First-principles data

Calculations on LuSi2NbO8 (space group I-4) with PET-OMat-S+D3(BJ) (machine-learned potential) yield an elastic constant C44 of 85.25 GPa, a Poisson's ratio (Hill average) of 0.300, a longitudinal speed of sound in a polycrystal of 7.553 km/s, a transverse speed of sound in a polycrystal of 4.035 km/s and an elastic Debye temperature of 626.1 K.

Calculations on 3R-MoS$_2$ (space group R3m) (+1% uniaxial deformation along [1-100]) with HSE06+D3 yield a computed smallest direct gap of 2.226 eV, an energy relative to the unstrained cell of 1.139 meV/atom and a uniaxial stress, positive in tension of 2.232 GPa.

With hybrid DFT (HSE06), we obtain for Sc2Ag3 (space group I4/mmm) a density of states within about 0.4 eV of the Fermi level of 0.493 states/eV per atom.

With rev-vdW-DF2, we obtain for Ta2MoN3 (space group R32) (+1% uniaxial strain along [0001]) a volume of 10.6 Å³ per atom.

With DFT-PBEsol, we obtain for ordered CsMgAuSe$_{1.5}$S$_{0.5}$ (space group Cm) (remark: doubtful) a hole mass (harmonic mean over directions) of 0.462 m_e.

With GLLB-SC, we obtain for ordered Mg$_{0.5}$Zn$_{0.5}$S$_{0.5}$Se$_{0.5}$ (space group R3m) a computed smallest direct gap of 3.378 eV.

Calculations on CsI$_6$In$_2$Y (space group R3) with PET-OMat-S (machine-learned potential) yield a volume of 51.3 Å³ per atom.

With DFT (r2SCAN), we obtain for ordered Mg$_{0.8}$Zn$_{0.2}$Se$_{0.4}$Te$_{0.6}$ (space group R3m) a formation energy of -1.05 eV per atom.